With PBEsol, we obtain for orthorhombic CaB₂C₄ (#38) a fully quasi-harmonic average linear thermal expansivity at 300 K using the PBEsol functional of 4.4 ×10⁻⁶ K⁻¹, a proportion of the expansion from γ > 0 modes offset by γ < 0 modes at 300 K in PBEsol of 0.0 % and a (∂P/∂T)_V (300–1000 K, PBEsol) of 2.01 MPa/K.
With PBEsol, we obtain for cubic BiRhDy (#216) a fully quasi-harmonic average linear thermal expansivity at 300 K using the PBEsol functional of 11.5 ×10⁻⁶ K⁻¹ and a proportion of the expansion from γ > 0 modes offset by γ < 0 modes at 300 K in PBEsol of 0.0 %.
With PBEsol, we obtain for cubic GaNi (#198) a fully quasi-harmonic average linear thermal expansivity at 300 K using the PBEsol functional of 13.5 ×10⁻⁶ K⁻¹, a proportion of the expansion from γ > 0 modes offset by γ < 0 modes at 300 K in PBEsol of 0.0 % and a 0 K bulk modulus × (average linear CTE at 300 K)² from PBEsol of 25.7 J/(m³ K²). Experimentally, GaNi (Pm-3m) has a linear thermal expansion coefficient of 15.7 10⁻⁶/K (293 K, provisional recommended values).
Calculations on tetragonal InAgCuHo (#129) with PBEsol yield a fully quasi-harmonic average linear thermal expansivity at 300 K using the PBEsol functional of 18.3 ×10⁻⁶ K⁻¹, a proportion of the expansion from γ > 0 modes offset by γ < 0 modes at 300 K in PBEsol of 0.0 % and a mismatch in average coefficient of linear thermal expansion (CLTE) at 300 K against a reference of 21 × 10⁻⁶/K (PBEsol) of 4.6 ×10⁻⁶ K⁻¹.
Calculations on rhombohedral ErRbO₂ (#166) with PBEsol, fully quasi-harmonic yield a fully quasi-harmonic average linear thermal expansivity at 300 K using the PBEsol functional of 14.1 ×10⁻⁶ K⁻¹.
With PBEsol, we obtain for orthorhombic ScB₂C₂ (#60) a fully quasi-harmonic average linear thermal expansivity at 300 K using the PBEsol functional of 4.7 ×10⁻⁶ K⁻¹ and a proportion of the expansion from γ > 0 modes offset by γ < 0 modes at 300 K in PBEsol of 0.0 %.
With PBEsol, fully quasi-harmonic, we obtain for Na3NdBi2 (P-3m1) a fully quasi-harmonic average linear thermal expansivity at 300 K using the PBEsol functional of 32.8 ×10⁻⁶ K⁻¹.
With PBEsol, we obtain for YbCuAs (P63/mmc) a fully quasi-harmonic average linear thermal expansivity at 300 K using the PBEsol functional of 15.8 ×10⁻⁶ K⁻¹ and a proportion of the expansion from γ > 0 modes offset by γ < 0 modes at 300 K in PBEsol of 1 %.